DFT results

Within r2SCAN+rVV10, Ga3AlAs4 [I-42m] is found to have an E_f of -0.5 eV/atom.
AlSbO4 (aluminium antimonate) [Cmm2, No. 35] was studied in r2SCAN, where its E_f equals -2.3 eV/atom.
As measured, Cd (α) has a formation enthalpy of -0.14 kcal/mol (298 K, relative to gamma Cd). Within r2SCAN, fcc cadmium metal (treated as non-magnetic) is found to have an E_f of 0.0 eV/atom.
When NaReO4 (I41/a) is measured, the formation enthalpy is -249.4 kcal/mol (298 K). Within r2SCAN+rVV10, NaReO4 [I41/a] is found to have an E_f of -2.0 eV/atom.
β-TiCu3 was studied in r2SCAN, where its E_f equals -0.1 eV/atom.
K2N [Fmmm, No. 69] was studied in optB86b-vdW, where its E_f equals -0.1 eV/atom.
ordered In0.75Al0.25As [P-43m, No. 215] was studied in r2SCAN+rVV10, where its E_f equals -0.4 eV/atom.
Mg5Pt5Sb [P3m1, No. 156] was studied in r2SCAN+rVV10, where its E_f equals -0.8 eV/atom.
HfTaC2 [I41/amd, No. 141] was studied in r2SCAN, where its E_f equals -0.9 eV/atom.
Cd2Ge3TeS5 [Cc, No. 9] was studied in r2SCAN, where its E_f equals -0.4 eV/atom.
Ra3SiO [Pnma, No. 62] was studied in r2SCAN, where its E_f equals -1.2 eV/atom.
K3Ba4AgHf4Ta4O24 [P-43m, No. 215] was studied in r2SCAN, where its E_f equals -3.2 eV/atom.
In the lab, CaTeO3 (phase not stated) shows a formation enthalpy of -1123 kJ/mol. Within r2SCAN, CaTeO3 (calcium tellurite) [P63mc, No. 186] is found to have an E_f of -2.1 eV/atom.
Zn3BeSi4N8 [P21, No. 4] was studied in HSE06, where its E_f equals -1.0 eV/atom.
PbBiS3Cl [C2/m, No. 12] was studied in r2SCAN+rVV10, where its E_f equals -0.6 eV/atom.
Within r2SCAN, Ag4Au3Cd4 [Immm, No. 71] is found to have an E_f of -0.1 eV/atom.
Bi7Pt10O24 [P1, No. 1] was studied in r2SCAN, where its E_f equals -0.9 eV/atom.
Within r2SCAN, LuMgNi2 [Fm-3m] is found to have an E_f of -0.2 eV/atom.
MgNi2Si [Fm-3m, No. 225] was studied in PBEsol, where its E_f equals -0.4 eV/atom.
CuZn2AlS4 [I-42m, No. 121] was studied in HSE06, where its E_f equals -1.0 eV/atom.
KAs8O12(AsF6) [Pmmm, No. 47] was studied in HSE06, where its E_f equals -1.5 eV/atom.
Within PBEsol, NiGa2 [Fm-3m, No. 225] is found to have an E_f of -0.3 eV/atom.
Within r2SCAN+U, V2P2O7 [P21/c, No. 14] is found to have an E_f of -2.5 eV/atom.
Within r2SCAN+rVV10, LaMn2ThTe8 [P4mm, No. 99] is found to have an E_f of -1.0 eV/atom.